Calculated properties

Calculations on Ge₂SnTe₃ (space group P3̄m1) (ε_biax = -1% in the (0001) plane) with GGA-PBEsol yield a lattice strain Δd/d_0 of the (0001) planes of 0.875 %.
Calculations on Ge₂Sc₂Te₅ (space group P3̄m1) (ε_biax = +0.75% in the (0001) plane) with rev-vdW-DF2 yield a lattice strain Δd/d_0 of the (0001) planes of -0.560 %.
Calculations on ordered Ge₀.₂₅Si₀.₇₅ (space group R3m) (ε_biax = +1.5% in the (0001) plane) with GGA-PBE yield a lattice strain Δd/d_0 of the (0001) planes of -0.566 %.
Calculations on ordered AlP₀.₆As₀.₄ (space group R3m) (ε_biax = +3% in the (0001) plane) with GGA-PBEsol yield a lattice strain Δd/d_0 of the (0001) planes of -1.565 %.
With GGA-PBEsol, we obtain for O₂Si (space group P6₂22) (ε_biax = -2% in the (0001) plane) a lattice strain Δd/d_0 of the (0001) planes of 2.350 %.
With GGA-PBEsol, we obtain for LiMg₂Mn₃O₈ (space group R3m) (ε_biax = -1.2% in the (0001) plane) a lattice strain Δd/d_0 of the (0001) planes of 0.837 %.
Calculations on ordered In₀.₄Al₀.₆As (space group R3m) (ε_biax = +3% in the (0001) plane) with DFT-LDA yield a lattice strain Δd/d_0 of the (0001) planes of -1.642 %.
With GGA-PBEsol, we obtain for CNTa₄ (space group P31m) (ε_biax = +1% in the (0001) plane) a lattice strain Δd/d_0 of the (0001) planes of -0.758 %.
With GGA-PBE, we obtain for Li3N (space group P6/mmm) (+2% biaxial strain in the (0001) plane) a lattice strain Δd/d_0 of the (0001) planes of -0.198 %.
With GGA-PBE, we obtain for O₃SiZn (space group R32) (ε_biax = -1% in the (0001) plane) a lattice strain Δd/d_0 of the (0001) planes of 0.515 %.
Calculations on NiCu3 (space group R-3m) (-2% biaxial strain in the (0001) plane) with GGA-PBEsol yield a lattice strain Δd/d_0 of the (0001) planes of 1.409 %.
With GGA-PBEsol, we obtain for ilmenite-type O₃SnZn (space group R3̄) (ε_biax = +1.5% in the (0001) plane) a lattice strain Δd/d_0 of the (0001) planes of -1.377 %.